PBEsol ΔSCF on r2SCAN+rVV10 geometries predicts that a Si atom (bonded to 2 H, and to 2 Si of the surface) of intact adsorbed SiH2 on unpassivated silicon (100) in the p(2×2) tilted-dimer structure (adsorbed at an areal density of 0.85/nm²) (remark: its lab check passed, but had no case like this) has a Si 2p3/2 core-electron binding energy (CEBE) from the adsorbate-free substrate's vacuum level on a scale anchored to one measured line of 104.78 eV and a Si 2p3/2 binding energy shift relative to the substrate peak of 0.44 eV.

HSE06 ΔSCF on r2SCAN+rVV10 geometries gives a Si atom (bonded to C and 3 Cl) of gaseous trichloro(propyl)silane (Si(nPr)Cl3) (isolated molecule) a Si 2p3/2 core ionization energy (vacuum-level reference, calibrated using one measured peak) of 108.98 eV and a silicon 2p3/2 core-electron binding energy shift (ΔCEBE) from Si bonded to 4 H in gaseous SiH₄ of 1.88 eV.

RPBE ΔSCF on r2SCAN+rVV10 geometries predicts that a surface Si atom (bonded to 3 Co and Si, and to N of the adsorbate; 0.1 Å above the adsorbate-free surface's top heavy atom) beside reacted SiH(NMe2)3 (split into C6H18N3Si (on Co and Si) and H (on Co)) on bare CoSi2(111), ending in a Si-Co-Si trilayer (coverage 0.91 per nm²) (remark: its lab check passed, but had no case like this; other products may be lower) has a Si 2p3/2 core-electron binding energy (CEBE) from EF on a scale anchored to one measured line of 99.66 eV and a Si 2p3/2 binding energy shift relative to the substrate peak of 0.17 eV.

HSE06 ΔSCF on r2SCAN+rVV10 geometries gives a Si atom (in a molecule with no bond to the surface; bonded to 3 O and C) of intact adsorbed SiPh(OMe)3 on amorphous SiO₂ with 4.1 Si-CH₃ groups/nm² (adsorbed at an areal density of 0.69/nm²) (remark: its lab check passed, but had no case like this; one small patch, and a learned potential made the glass) a Si 2p3/2 core-electron binding energy (CEBE) from the adsorbate-free substrate's vacuum level on a scale anchored to one measured line of 106.48 eV and a Si 2p3/2 binding energy shift relative to the substrate peak of -1.62 eV.

RPBE ΔSCF on r2SCAN+rVV10 geometries gives a surface Si atom (bonded to 4 Ni and Si, and to Cl of the adsorbate; level with the adsorbate-free surface's top heavy atom) beside intact adsorbed AlCl3 on pristine (010) facet of Pnma NiSi (smallest lattice constant b) (adsorbed at an areal density of 0.89/nm²) (remark: its lab check passed, but had no case like this; the thin slab distorts; the surface is metastable, as it has a lower form) a Si 2p3/2 core-electron binding energy (CEBE) from EF on a scale anchored to one measured line of 100.00 eV and a Si 2p3/2 binding energy shift relative to the substrate peak of 0.32 eV.

HSE06 ΔSCF on r2SCAN+rVV10 geometries predicts that a surface Si atom (bonded to H and 3 N; 0.2 Å below the adsorbate-free surface's top heavy atom) beside reacted EtSH (split into C2H5S (on N and Si) and H (on Si)) on clean β-Si₃N₄(0001) surface (adsorbed at an areal density of 0.67/nm²) (remark: its lab check passed, but had no case like this; the surface is metastable, as it has a lower form; other products may be lower) has a Si 2p3/2 core-electron binding energy (CEBE) from the adsorbate-free substrate's vacuum level on a scale anchored to one measured line of 107.34 eV and a Si 2p3/2 binding energy shift relative to the substrate peak of 0.53 eV.

r2SCAN ΔSCF on r2SCAN+rVV10 geometries predicts that a Si atom (in C3H9Si; bonded to 3 C, and to O of the surface) of the adsorbed product of the step SiMe3(NMe2) → SiMe3* + NMe2* on bare bixbyite In2O3(111) (coverage 0.56 per nm²) (remark: its lab check passed, but had no case like this; the product may have lower forms) has a Si 2p3/2 core-electron binding energy (CEBE) from the adsorbate-free substrate's vacuum level on a scale anchored to one measured line of 105.89 eV.